Simulation summary

Q: What does r2SCAN meta-GGA give for the (101) facet of Ga2GeO5 (Pnnm, no. 58) (top layer O, then O and GaGe)?
A: The energy of occupied surface states above the valence band maximum is 0.17 eV and the mean tensile surface stress (τ11 + τ22)/2 is 0.8 N/m.

Task: estimate the HSE06 hybrid DFT result for the (101) facet of anti-Ruddlesden–Popper Ca4As2O (top layer Ca, then As, from the bulk band edges).
Answer: E_vac − E_CBM 1.30 eV